Task: estimate the r²SCAN+rVV10 result for the oxygen interstitial in orthorhombic Sb2S3.
Answer: distance from the O atom to its nearest neighbour, S (charge +4) 1.51 Å, distance from the O atom to its nearest neighbour, S (charge 0) 1.62 Å and distance from the O atom to its nearest neighbour, Sb (charge -2) 2.10 Å